hexagonal Sc2Ni7 (space group P63/mmc, hexagonal)
functional: DFT (r2SCAN)
net magnetic moment: 0.20 μB per atom

Sc6Zn2Al (space group Immm)
functional: DFT (r2SCAN)
net magnetic moment: 0.00 μB per atom